NiCu4Al2 (#160), (11-20) facet, 4.0 Å thick layer; r²SCAN; electron work function 4.5 eV
Na3LiH4Se4 (#3); B3PW91; calculated bandgap 4.1 eV
La2PdNiCu (#11); PET-OMat-S (machine-learned potential); mean atomic volume 22 Å³/atom
La2Sc4Ge3O2 (#139), (1 0 1) facet, 12.6 Å thick layer; r²SCAN+rVV10; surface formation energy 1.4 J/m^2